1. dimer-reconstructed Ge(100)-(2×1) surface with each dimer atom capped by one H, etch step (*Ge)2GeF2 + F(g) → (*Ge)GeF3 + *Ge• (F• breaking the Ge-Ge back bond; once the site has reacted with 1 HF), surface area of 1.28 nm² per cell: HSE06-D3(BJ)//r2SCAN+rVV10 with a ωB97M-V cluster correction (remark: not checked against measurements; its electronic state is in doubt) reaction energy from the separated reactants to the product -3.07 eV
2. abstraction WO2Cl2(g) + GeH3(g) → WO2Cl(g) + GeH3Cl(g): transition-state theory with Eckart tunneling on PBE0-D3(BJ)//ωB97X-D3(BJ) (remark: not checked against measurements; strong spin-orbit coupling is left out) log₁₀ of the second-order rate constant (cm³ molecule⁻¹ s⁻¹) in the infinite-pressure limit at 100 °C -15.2, log₁₀ of the second-order rate constant (cm³ molecule⁻¹ s⁻¹) in the infinite-pressure limit at 200 °C -14.8, log₁₀ of the second-order rate constant (cm³ molecule⁻¹ s⁻¹) in the infinite-pressure limit at 300 °C -14.6, log₁₀ of the second-order rate constant (cm³ molecule⁻¹ s⁻¹) in the infinite-pressure limit at 400 °C -14.4
3. bare α-Al2O3(0001), reaction WCl5 → WCl4* + Cl* (dissociative adsorption), in-plane supercell area of 1.37 nm²: r2SCAN+rVV10 zero-point correction to the barrier height measured from the adsorbed reactants -0.02 eV, ΔZPE (separated reactants → transition state) 0.02 eV, zero-point energy correction to ΔE_rxn (separated reactants → product) 0.02 eV
4. amorphous In-Ga-Zn oxide (In:Ga:Zn = 2:3:1), O atom (bonded to 2 In and 1 Ga; 3.92 Å from the defect) at interstitial H (charge -1; as H on metal; nearest metals In at 1.9 Å, In at 2.0 Å, Ga at 2.7 Å, In at 3.1 Å and Zn at 3.2 Å): LAK on r2SCAN geometries (remark: such values missed their lab check; a learned potential made the glass; usually not the lowest form at this charge; includes a lasting rearrangement of the glass) ¹⁷O quadrupole coupling C_Q (eQV_zz/h) 4.43 MHz
5. reaction Al(EtCp)Cl2* → Al(EtCp)Cl* + Cl* on Al-terminated Ni2Al3(10-11): optB88-vdW//rev-vdW-DF2 (remark: this method puts whole depositions too far uphill) reaction energy with each species adsorbed separately -0.08 eV
6. c-BN, C(N)-C(N), charge -1, spin 1/2, about C2v symmetry, nucleus: B with 4 N at 1.56 to 1.57 Å, 3.97 Å from the atom with the most spin, mean of 2 alike: HSE06 (remark: in a test radical the isotropic part was over 25% off the all-electron value) isotropic hyperfine parameter a for ¹¹B 2.69 MHz, ¹¹B anisotropic hyperfine constant b (A∥ = a + 2b) 0.97 MHz
7. an O vacancy with added F near the interface of SiO2 on Si0.75Ge0.25(001) strained to Si, 5.6 Å into the amorphous SiO2 from interface 1: HSE06 (remark: one site in one model) total spin magnetization in charge state -1 0.00 μB, shortest bond distance from the F atom, to a neighbouring Si, charge state -1 1.571 Å, IAO charge of the F atom, charge state -1 -0.54 e
8. the reaction Hf(NH)Br4* → HfBr4* + NH* on Hf/N-terminated HfN(100): harmonic transition-state theory on RPBE//rev-vdW-DF2 (remark: the saddle has no imaginary mode on a rigid slab; the barrier may be too low, as DFT didn't follow the whole path) log₁₀ of the forward rate constant k_f (s⁻¹) at 200 °C -9.9, log₁₀ of the forward rate constant k_f (s⁻¹) at 300 °C -6.0, log₁₀ of the forward rate constant k_f (s⁻¹) at 400 °C -3.3, log10 of the site-normalized backward rate constant in s⁻¹ at unit coverages, 300 °C 2.7
9. F atom transfer from adsorbed PF3 to the Si-terminated Mo5Si3(110) surface, leaving PF2*: rev-vdW-DF2 (remark: not checked against measurements) reaction energy with each species adsorbed separately -1.05 eV
10. Al(CH3)I(ads) → Al(CH3)(ads) + I(ads) on Al-terminated D023-ZrAl3(110): harmonic transition-state theory on r2SCAN+rVV10//rev-vdW-DF2 (remark: the same calculation in rev-vdW-DF2 missed its lab check on barriers; no saddle was found on the path) log10 of the site-normalized backward rate constant in s⁻¹ at unit coverages, 300 °C 10.2
11. Si(100)-2×1 surface saturated with H–Si–Si–NH2 dimers, all oriented the same way within a row, C atom (in C2H6In; bonded to 3 H and In; one of 2 alike) of the adsorbed product of the step N-H* + InMe3 → N-InMe2* + CH4, surface concentration Γ = 0.85 nm⁻²: PBEsol ΔSCF on r2SCAN+rVV10 geometries (remark: not checked against measurements; the product may have lower forms) C 1s XPS chemical shift vs. gas-phase In(CH3)3 (C bonded to 3 H and In) -1.44 eV
12. gaseous SiEt(NMe2)3, name: tris(dimethylamino)(ethyl)silane: binary-encounter-Bethe (BEB) theory on Hartree-Fock orbitals with an ωB97M-V threshold (remark: this method missed its lab check) maximum total electron ionization cross section σ_max 31.5 Å²
13. gaseous AlH2, name: aluminium dihydride: binary-encounter-Bethe (BEB) theory on G0W0 levels//ωB97X-D3(BJ) (remark: not checked against measurements) rate coefficient for ionization by electron impact (Maxwell–Boltzmann distribution, k_BT_e = 2 eV) 4.4e-16 m³/s, rate coefficient for ionization by electron impact (Maxwell–Boltzmann distribution, k_BT_e = 3 eV) 2.5e-15 m³/s, rate coefficient for ionization by electron impact (Maxwell–Boltzmann distribution, k_BT_e = 5 eV) 1.2e-14 m³/s, rate coefficient for ionization by electron impact (Maxwell–Boltzmann distribution, k_BT_e = 10 eV) 4.8e-14 m³/s
14. 3C-SiC (F-43m, cubic), Vac(C)-B(C), 3C polytype, charge +1, Cs symmetry, atom: the defect's B, with 4 Si as neighbours: HSE06 at r2SCAN's lattice highest single-atom vibrational wavenumber with all other atoms frozen 852 1/cm
15. polar orthorhombic (Pca21) ZrO2 with Lu on 6.25% of the cation sites and compensating vacancies on 1.56% of the O sites, (111) film at +2% biaxial strain, one quasi-random Zr30Lu2O63 cell, lowest unconstrained path found for polarization reversal in 32 formula units: r2SCAN+rVV10 (remark: not checked against measurements) activation barrier for ferroelectric switching 12.6 meV per formula unit
16. amorphous multicomponent oxide with In, Ga and Zn cations in a mole ratio of 3:1:1, O atom (bonded to 3 In and 1 Zn at 2.07 to 2.21 Å), pristine structure from quench run 7: r2SCAN with semicore states (remark: such values missed their lab check; a learned potential made the glass) ¹⁷O quadrupole coupling C_Q (eQV_zz/h) -3.19 MHz
17. N at the Rh(111)/α-quartz SiO2(0001) coincidence interface with O-terminated SiO2, lowest-energy interstitial site, 1 solute per 0.81 nm², 13:4 surface-cell coincidence, twist 13.9°, SiO2 strain -1.5% and -1.5%: r²SCAN (remark: not checked against measurements; an idealized interface, with no sites tried inside the SiO2) segregation energy relative to an interstitial site in bulk Rh (negative = favorable segregation) -1.10 eV
18. HfZrO4 (Pc), Sc on Hf's site next to a vacancy of O, polar orthorhombic phase, Hf and Zr in alternate (001) planes, charge 0, spin 1/2, on the O site with 2 Hf and 1 Zr at a mean 2.11 Å, about C1 symmetry, nucleus: O with 2 Zr at 2.05 to 2.16 Å and 1 Hf at 2.10 Å, 4.84 Å from the atom with the most spin: DD-PBE0 on HSE06 geometries ¹⁷O Fermi contact term -8.73 MHz, anisotropic part b of the ¹⁷O hyperfine interaction (A∥ = a_iso + 2b) -2.96 MHz, nuclear quadrupole coupling constant of ¹⁷O 1.29 MHz, net spin within the atom's Voronoi cell 0.040 electrons
19. amorphous multicomponent oxide with In, Ga and Zn cations in a mole ratio of 5:1:6, Zn atom (bonded to 4 O; 2.40 Å from the defect) at interstitial H (charge -1; as a hydroxyl; nearest metals Zn at 2.3 Å, Zn at 2.4 Å, Zn at 2.5 Å, In at 2.5 Å and Zn at 2.8 Å): LAK on r2SCAN geometries (remark: such values missed their lab check; a learned potential made the glass; it may ionize in a larger cell; metals trap two of the electrons, and in HSE06 such forms are almost never as stable as charge +1) C_Q(⁶⁷Zn) 16.4 MHz
20. zinc-blende InSb, point defect Ag(In), atoms exchanged with reservoirs of the pure elements: rev-vdW-DF2 with HSE06 band edges (remark: an unsure finite-size correction; not checked against measurements) formation energy for E_F in the middle of the band gap 1.54 eV, most stable charge state with the Fermi level at midgap -1 e
21. gaseous SiHClI, name: chloroiodosilyl radical: binary-encounter-Bethe (BEB) theory on G0W0 levels//ωB97X-D3(BJ) (remark: not checked against measurements) total electron-impact ionization cross section Q_ion(70 eV) 12.5 Å², total electron-impact ionization cross section Q_ion(100 eV) 11.6 Å², total electron-impact ionization cross section Q_ion(200 eV) 8.46 Å², total electron-impact ionization cross section Q_ion(500 eV) 4.66 Å², total electron-impact ionization cross section Q_ion(1000 eV) 2.75 Å²
22. C54-TiSi2(001), restructured from the clean surface, after adsorbing 5.1 S per nm², surface area of 1.57 nm² per cell: r2SCAN+rVV10 (remark: a rebuilt layer, which a real surface needn't reach) mean Bader charge before modification of surface Si bonded to 1 S of the added atoms -0.61 e, mean Bader charge of surface Si bonded to 1 added S, after modification 0.00 e, mean length of the intact back bonds to Si, Ti before the modification (surface Si bonded to 1 S of the added atoms) 2.588 Å, mean length of the intact back bonds to Si, Ti after the modification (surface Si bonded to 1 S of the added atoms) 2.599 Å
23. first intermediate in the aqueous cleavage of the Ge-O bond of Ge(OH)3-OSiH3 (a cluster model of SiGe's oxide) by OH⁻, 6 further explicit waters, etchant at 1 mol/L, associative path; at this point: adduct: ωB97M-V/SMD//B3LYP-D4 Wiberg bond order between the central Ge and the leaving O 0.62, IAO net charge q(Ge) of the central atom 1.71 e, IAO atomic charge on the departing O atom -1.01 e
24. a-In-Zn-O (cation ratio In:Zn = 1:3), O atom (neighbours Zn at 2.01 Å (which has 4 O), Zn at 2.01 Å (5 O), In at 2.09 Å (5 O), Zn at 2.10 Å (4 O)), non-defective cell, melt-quench realization 6, spectrum broadened by 1 eV, photon energies calibrated using the experimental ZnO peak: r2SCAN with half a core hole (remark: not checked against measurements; a learned potential made the glass) O K-edge XAS peak cross-section (1st of 4 peaks) 1.23 Mb, absolute height of the 2nd of 4 peaks in the oxygen K-edge absorption spectrum 0.91 Mb, photoabsorption cross-section σ at the 3rd of 4 O K-edge peaks 0.58 Mb, σ_abs at the 4th of 4 O K-edge maxima 0.54 Mb
25. single Fe adatom at a close-packed step of fcc Co(100): transition-state theory on r2SCAN+rVV10 with RPBE's prefactor (remark: this method missed its lab check on barriers) hop-over (roll-over) step-descent rate per path at 25 °C 0.0027 s⁻¹, hop-over (roll-over) step-descent rate per path at 100 °C 2.9 s⁻¹, hop-over (roll-over) step-descent rate per path at 250 °C 8500 s⁻¹, hop-over (roll-over) step-descent rate per path at 400 °C 710000 s⁻¹
26. bare Al(100), one impact of a neutral 50 eV Ar atom, incident along the normal, aimed at a point 0.1 Å from the highest Al atom, on a line that passes 0.10 Å from Al at the top and 1.90 Å from Al 2.1 Å below the top, slab at 0 K: r2SCAN molecular dynamics (remark: the slab is thin for this impact; one trajectory, not a mean) kinetic energy of the scattered Ar 2.46 eV, E_f/E_i of the scattered Ar 4.9 %, exit angle of the scattered Ar from the surface normal 2 deg, angle between the incident and final velocities of the scattered Ar 178 deg
27. Ce-substituted Pca2₁ Hf0.5Zr0.5O2, 12.5% of cation sites, epitaxially strained to the (001) plane of the polar phase at +2% biaxial strain, in its own lowest-energy orientation, single Hf14Zr14Ce4O64 SQS: r2SCAN+rVV10 (remark: not checked against measurements) shortest pseudocubic lattice parameter 5.033 Å, intermediate pseudocubic lattice parameter 5.195 Å, longest pseudocubic lattice constant 5.394 Å
28. *CCF2 → *CCF + *F over Ir(100): r2SCAN+rVV10//rev-vdW-DF2 (remark: the same calculation in rev-vdW-DF2 missed its lab check) activation barrier relative to the adsorbed reactant 0.71 eV
29. Y diffusion along the Σ11 [1-10] symmetric tilt boundary with a (113) boundary plane in fcc Rh: RPBE (remark: the same calculation in r2SCAN missed its lab check) sum of migration energy along [1-10] and any defect formation energy 2.43 eV, sum of migration energy along [33-2] and any defect formation energy 2.89 eV, minimum activation energy over directions, referenced to bulk diffusion -0.47 eV, effective boundary activation energy with segregation, Q_gb + E_seg, minus the bulk activation energy (lowest-Q direction) -1.14 eV
30. a-In-Ga-O (cation ratio In:Ga = 3:1), In atom (neighbours O at 2.11, 2.13, 2.20, 2.30 and 2.38 Å; H at 1.81 Å; nearest metal In at 3.22 Å; 1.81 Å from the defect) at an O vacancy holding two H (charge 0; as two H on metals; the missing O was bonded to 4 In; nearest metals In at 2.2 Å, In at 2.2 Å, In at 2.2 Å, In at 2.4 Å and In at 3.7 Å): r²SCAN (remark: not checked against measurements; a learned potential made the glass; with the core hole its sign may differ) initial-state contribution to the In 1s binding energy shift from the average over In atoms in the defect-free film 0.23 eV, defect-induced initial-state shift in the In 1s binding energy of the same atom 0.14 eV
31. α-quartz SiO2 (P3221, trigonal), P(Si)-P(Si), net spin moment: 1 μB for charge -1, 0 μB for charge -2, metastable defect configuration for charge -1: HISS (remark: one charge is never the lowest (negative U); this method missed its lab check) (1−/2−) level relative to the valence band maximum 6.38 eV, (1−/2−) level's depth below the conduction band minimum 2.59 eV
32. ZrB2 (P6/mmm, hexagonal), rhenium impurity atoms dissolved, Δμ_i ≤ 0 and vacancy E_f ≥ 0 as the only bounds on the rich limits, no limits from other compounds: r²SCAN (remark: not checked against measurements; may not be converged with the cell's size; this route is in doubt) activation energy for interstitial diffusion at equilibrium under Zr-rich conditions, referenced to the most stable site 9.61 eV, activation energy for interstitial diffusion at equilibrium under B-rich conditions, referenced to the most stable site 12.81 eV